Within r²SCAN, Pt3Hf2 (Fmmm) is found to have a calculated electronic band gap of 0.00 eV.

The (11-20) surface of Mg2CdHgTe4 (P3m1) (9.2 Å film) was studied in GGA-PBEsol, where its calculated electronic band gap equals 1.66 eV.

Within HSE, HfMgSb (Fmmm) is found to have a calculated electronic band gap of 0.00 eV.

Ta2Cd2O7 (C2/m) was studied in HSE06+BSE, where its ground-state direct-exciton binding energy equals 0.650 eV, its lowest bright exciton energy equals 4.403 eV, its reflectance (589 nm) equals 12.15 % and its n(589 nm) equals 2.071.

The (10-10) surface of MgScGa (P-62m) (6.0 Å film) was studied in SG4 (remark: doubtful: it includes the strain energy of another functional's geometry), where its γ_surf equals 1.52 J/m2.

Within PET-OMat-S (machine-learned potential), the (110) face of NiPt4Fe5 (Pmmm) (4.3 Å thick film) is found to have a γ_surf of 1.73 J/m2.

Neutral lithium in an interstitial position in MoSrF6 (P312) (relative to the pure elements, supercell of 24 atoms) was studied in GGA-PBEsol, where its defect formation enthalpy ΔH_f equals -2.58 eV.

Within rev-vdW-DF2, a boron substitutional on oxygen in O1-NiO2 (sublattice concentration 1/18) is found to have a calculated HOMO-LUMO gap of 0.000 eV.